Simulation summary

bare Ru(0001) slab, surface Ru atom (bonded to H and 9 Ru, and to Si of the adsorbate; 0.1 Å above the adsorbate-free surface's top heavy atom) beside intact adsorbed SiH2, coverage 0.99 per nm² / PBEsol ΔSCF on r2SCAN+rVV10 geometries (remark: its lab check passed, but had no case like this; partly dissociated, with a bond stretched by over 18%; at best metastable, as a reacted form is lower) / binding energy Eb of the ruthenium 3d5/2 level with respect to the Fermi energy after calibration to one experimental line 279.80 eV / binding energy offset of the ruthenium 3d5/2 photoemission peak from the substrate's own peak -0.19 eV
dissociative ionization of gas-phase PFCl₂ by electron impact to give PCl₂⁺ + F + 2e⁻ / r2SCAN-D4//ωB97X-D3(BJ) (remark: not checked against measurements) / thermochemical threshold Eth(0 K) 13.60 eV
H-terminated Ge(110) (apart from the reaction site), band of the Ge-H stretch of GeH bonded to two Ge (one mode per cell) at the reacting site after the step GeH3* → GeH* + H2(g) (at two bonded surface atoms (Ge-GeH3 and Ge-H)), 1.4 nm² cell / DFT-PBEsol (remark: the product may have lower forms) / average bond length for the stretching mode 1.602 angstrom
nitrogen vacancy near the Al₂O₃/Al₀.₂₅Ga₀.₇₅N(0001) interface, 4.0 Å into the Al0.25Ga0.75N from interface 1, the Ga face, (0001), of Al0.25Ga0.75N against Al2O3, at a site bonded to 2 Al + 2 Ga / HISS (remark: one site in one model; the same calculation in HSE06 missed its lab check) / +3/+1 trap level above the Al₀.₂₅Ga₀.₇₅N valence band edge 1.04 eV / +1/0 trap level above the Al₀.₂₅Ga₀.₇₅N valence band edge 3.86 eV / 0/-1 trap level above the Al₀.₂₅Ga₀.₇₅N valence band edge 4.12 eV